First-principles data

[HSE06 at r²SCAN's lattice] m-ZrO2, carbon–hafnium complex (CO–HfZr), charge +4, at a 3-fold site of O, C1 symmetry, local vibrational mode: the 3rd highest of 3 (remark: its lab check passed, but had no case like this; the structure may be metastable in r2SCAN; may lie within the host's longitudinal optical band): harmonic wavenumber = 863 cm-1
[ωB97X-D3(BJ)] silyl-transfer reaction IrCl3 + SiH2Cl2 → Ir(SiHCl2)Cl2 + HCl in the gas phase: Ir-Si distance (new bond in the first product) = 2.31 Å, Ir-Si Mayer bond order (new bond in the first product) = 1.01, Hirshfeld charge on the Ir in the first product = 0.17 e, H-Cl distance (new bond in the second product) = 1.28 Å, H-Cl Mayer bond order (new bond in the second product) = 0.99
[RPBE on rescaled rev-vdW-DF2 geometries] inward migration of H at the mixed Mo/Si-terminated (110) surface of tetragonal MoSi2, 1.9 × 10¹⁴ H atoms/cm², migration from the most favorable site no deeper than 2.15 Å to the most favorable one 2.15–4.3 Å deep (remark: not checked against measurements): overall barrier (without zero-point energy) = 0.58 eV
[RPBE ΔSCF on r²SCAN+rVV10 geometries] bare Cu(111), N atom (bonded to 2 H and N, and to Cu of the surface) of intact adsorbed tBuNHNH2, coverage 1.14 per nm² (remark: not checked against measurements): core-level N 1s binding-energy shift (relative to N bonded to 2 H and N in gaseous tBuNHNH2, after adding the adsorbate-free surface's work function) = 0.05 eV
[r²SCAN+rVV10] PH3 adsorbed on amorphous Si3N4 with 4.3 F and 4.3 NH per nm², coverage 0.86 per nm², intact (remark: one small patch, and a learned potential made the glass; the surface is metastable, as it has a lower form): shortest nonbonded distance from adsorbate P to surface H = 2.68 Å, largest change in P-H bond length on adsorption = -0.003 Å
[DFT (r2SCAN)] Be/Ge co-substituted AlN in the layered hexagonal phase, kept flat, with cation-site fractions of 12.5% and 12.5%, respectively, cell and ions relaxed to zero stress, single Al36Be6Ge6N48 SQS cell (remark: not checked against measurements): energy relative to the wurtzite phase = 300.1 meV per formula unit
[DFT (r2SCAN)] a-In–Ga–Zn–O with cation ratio In:Ga:Zn = 3:2:1, O atom (bonded to 1 Ga and 2 Zn; 3.36 Å from the defect) at an O vacancy (charge 0; the missing O was bonded to 1 In and 2 Ga; nearest metals In at 1.7 Å, Ga at 1.8 Å, Ga at 2.6 Å, Ga at 3.1 Å and In at 3.8 Å) (remark: not checked against measurements; a learned potential made the glass; with the core hole its sign may differ): initial-state O 1s binding-energy shift (relative to its element's mean in the defect-free film) = -0.42 eV, initial-state O 1s binding-energy shift (relative to the same atom without the defect) = -0.25 eV
[DD-RSH-CAM] AlSb (space group F-43m), Li on Al's site: distance from the Li atom to its nearest neighbour, Sb (charge -1) = 2.59 Å, displacement of the Li atom from the lattice site (charge -1) = 0.14 Å
[ωB97M-V/SMD//B3LYP-D4] fourth transition state in the aqueous cleavage of the Si-N bond of SiF2-NH in the ring SiF2NH(SiH2NH) (a cluster model of silicon nitride) by water (helped by H3PO4), 3 further explicit waters, etchant at 1 mol/L, associative path; at this point: H transfer: Si-N Wiberg bond order (bond to the leaving group) = 0.64, intrinsic atomic orbital charge on the central Si = 1.84 e, intrinsic atomic orbital charge on the leaving N = -1.20 e
[LAK on r²SCAN geometries] amorphous InZnO_x (In/Zn = 1/2), O atom (of a hydroxyl; neighbours Zn at 1.97 Å (which has 4 O), Zn at 2.13 Å (5 O), In at 2.41 Å (6 O); H at 0.972 Å; 0.97 Å from the defect) at interstitial H (charge -1; as a hydroxyl; nearest metals Zn at 2.5 Å, Zn at 2.5 Å, In at 2.7 Å, In at 2.9 Å and Zn at 3.0 Å) (remark: such values missed their lab check; a learned potential made the glass; it may ionize in a larger cell; metals trap two of the electrons, and in HSE06 such forms are almost never as stable as charge +1; includes a lasting rearrangement of the glass): quadrupole coupling C_Q of ¹⁷O = -6.32 MHz, field-gradient asymmetry η = 0.38
[r²SCAN on HSE06 geometries] 4H-SiC, magnesium–fluorine complex (Mg(Si)–F(i)), 4H polytype, charge +1, spin 1, on the quasi-cubic site of Si, about Cs symmetry, nucleus: Si with 4 C at 1.85 to 1.95 Å and 1 Mg at 2.58 Å, 1.87 Å from the atom with the most spin, mean of 2 alike: net spin on the atom (in its Voronoi cell) = 0.006 electrons
[PBEsol on HSE06 geometries] argutite (GeO2), copper atom occupying a germanium lattice site (CuGe), charge -2, spin 1/2, about C2h symmetry, nucleus: Ge with 6 O at 1.79 to 1.93 Å, 3.44 Å from the atom with the most spin, mean of 4 alike: quadrupole coupling eQVzz/h of ⁷³Ge = 35.3 MHz, net spin on the atom (in its Voronoi cell) = -0.003 electrons
[HSE06 ΔSCF on r²SCAN+rVV10 geometries] clean m-HfO2(-111), Al atom (bonded to O and 2 C, and to O of the surface) of intact adsorbed AlMe2(OiPr), adsorbate coverage of 0.76 per nm² (remark: its lab check passed, but had no case like this; its calibration, in a metal, may not carry over): core-level Al 2p3/2 binding energy (from the vacuum level of the adsorbate-free surface, calibrated to one measured line) = 78.22 eV
[DD-r²SCAN] tetragonal TiSrO3 (space group I4/mcm, #140), nickel atom occupying a titanium lattice site (NiTi), net spin moment: 1 μB for charge -1, 2 μB for charge -2 (remark: one charge is never the lowest (negative U); depends on the cell's size; may include a distortion of the host itself; such values missed their lab check): vertical emission energy if radiative (electron capture at charge -1) = 1.52 eV, vertical photoionization energy (hole release from charge -1) = 2.23 eV
[ωB97X-D3(BJ)] gaseous Nb(C2H5)(CH3)3Cl: dipole moment = 1.26 D
[ωB97M-V/C-PCM//B3LYP-D4] aqueous-phase Si–N bond cleavage by H2O in the silicon nitride model cluster Si(NH2)2(OH)-NHSiH3, +2 explicit H2O, pure H2O, associative (remark: this method missed its lab check; the change with temperature is unreliable; ωB97M-V's Si-N barriers are far below those from measured etch rates): log10 of the Eyring rate per bond in s⁻¹ (80 °C, in pure water) = 0.9, log10 of the Eyring rate per bond in s⁻¹ (160 °C, in pure water) = 1.4